Formula  Space group  Functional  Remark  Formation energy [eV atom⁻¹]
Y3RhNi  P2_1/m  HSE06  doubtful: it includes the strain energy of another functional's geometry  -0.60
In2Ga3P5  I-4m2  r2SCAN+SOC  doubtful: it includes the strain energy of another functional's geometry  -0.44
Mo2CoNi2Si4  P-3m1  r2SCAN  -  -0.13
cadmium hafnate  R-3  HSE06  -  -2.67